DFT results

When TiP-type MoC is calculated with vdW-DF3-opt2, the bulk modulus B is 345 GPa.
In experiments on Bi12GeO20 (I23), the static permittivity is 38 (constant strain). When Bi12GeO20 in I23 is calculated with PBE0, the static relative permittivity is 43.